Ag1 In2 Ti1 Zr4 (I4/mcm); r2SCAN; density: 7.23 g cm⁻³; energy relative to the most stable decomposition products: 58 meV/atom; cohesive energy of the solid: 4.61 eV atom⁻¹; density of states at the Fermi level: 0.64 per eV per atom
Nb3O7 (P21/m); r²SCAN+rVV10; density: 5.11 g cm⁻³; energy relative to the most stable decomposition products: 87 meV/atom; cohesive energy of the solid: 6.84 eV atom⁻¹; density of states at the Fermi level: 0.18 per eV per atom
Al3 Mo1 Si1 V1 (Pc); r2SCAN; density: 4.83 g cm⁻³; cohesive energy of the solid: 4.60 eV atom⁻¹; density of states at the Fermi level: 0.255 per eV per atom
C2 N2 Na1 W3 (P-3m1); r2SCAN; density: 12.18 g cm⁻³; energy relative to the most stable decomposition products: 209 meV/atom; cohesive energy of the solid: 6.40 eV atom⁻¹; density of states at the Fermi level: 0.46 per eV per atom
Cu2 O3 Ti1 (P4/mmm); HSE06; density: 1.93 g cm⁻³; energy relative to the most stable decomposition products: 77 meV/atom
B6 Fe22 Ga1 (Fm-3m); r2SCAN; density: 7.42 g cm⁻³; energy relative to the most stable decomposition products: 49 meV/atom; cohesive energy of the solid: 5.04 eV atom⁻¹; density of states at the Fermi level: 0.76 per eV per atom
CaLa2NiO6 (P21/c); r2SCAN; density: 6.16 g cm⁻³; energy relative to the most stable decomposition products: 18 meV/atom; cohesive energy of the solid: 5.96 eV atom⁻¹
Ba2LaYPd4 (Pm); r2SCAN; density: 7.07 g cm⁻³; energy relative to the most stable decomposition products: 14 meV/atom; cohesive energy of the solid: 4.29 eV atom⁻¹; density of states at the Fermi level: 0.62 per eV per atom